Computed values

4H-Ag (P63/mmc), substitutional tantalum dopant (site 2 of 2), sublattice concentration 1/36 / hybrid DFT (HSE06) / electronic DOS in a window of about ±0.4 eV centered on the Fermi energy 0.292 states/eV per atom
Pt4SSe6Te (P1), nitrogen-on-sulfur substitution, sublattice concentration 1/4 / rVV10 / electronic DOS in a window of about ±0.4 eV centered on the Fermi energy 0.316 states/eV per atom
Pb4Sn2S2Te3Se (Amm2) / DFT (r2SCAN) / electron effective mass 0.56 m0
chalcopyrite ZnSnAs2, manganese-on-tin substitution, sublattice concentration 1/10 / DFT (PBEsol) / lattice parameter a 5.805 Å / unit-cell parameter c 11.66 Å / ⟨dNN⟩ (dopant site, 4-fold coordination) 2.378 Å / relative change in mean atomic volume -1.935 %
Rb2InBiI6 (Fm-3m) / DFT (r2SCAN) / electron effective mass 0.09 m0
SrPtAu11 (P-1) / MS-B86bl / electronic DOS in a window of about ±0.4 eV centered on the Fermi energy 0.285 states/eV per atom
ordered InAs0.875Sb0.125 (P-4m2), neutral antimony-on-arsenic antisite (site 3 of 3), periodic cell with 32 atoms / DFT (r2SCAN) / mean outward relaxation of the nearest neighbours around the defect 0.134 Å / maximum host-atom displacement 0.135 Å
Ca2Zn4InGa3 (C222), Sn substituting for Zn (site 1 of 3), 1 in 12 / optB88-vdW / electronic DOS in a window of about ±0.4 eV centered on the Fermi energy 0.308 states/eV per atom